First-principles data

- LiBC5 (Amm2, No. 38): r2SCAN meta-GGA density of states within about 0.4 eV of the Fermi energy 0.022 states/eV per atom